DFT results

Q: What does DSH give for K2 O7 Sr1 Ta2 in I4/mmm, no. 139?
A: The calculated smallest direct gap is 5.617 eV.